Calculated properties

Crystal; Space group; Case; Theory; net atomic charge of Al from Bader analysis, defect charge state -1 [e]
trigonal tellurium; P3₁21, #152; Al interstitial (Alᵢ); r²SCAN+rVV10; 1.94
2H-molybdenum(IV) telluride; P6₃/mmc, #194; Al interstitial (Alᵢ); r²SCAN+rVV10; 2.14